* MoPt2-type WPt2: PBEsol + Boltzmann transport (remark: the same calculation in r2SCAN missed its lab check) phonon-limited resistivity at 673 K (along a) 17.7 μΩ cm, phonon-limited resistivity at 673 K (along b) 39.5 μΩ cm, phonon-limited resistivity at 673 K (along c) 70.8 μΩ cm, phonon-limited resistivity at 673 K (averaged over directions) 31.3 μΩ cm
* MoB (I41/amd): RPBE + Boltzmann transport (remark: the same calculation in r2SCAN missed its lab check) phonon-limited resistivity at 673 K (along a) 35.1 μΩ cm, phonon-limited resistivity at 673 K (along c) 47.9 μΩ cm, phonon-limited resistivity at 673 K (averaged over directions) 38.5 μΩ cm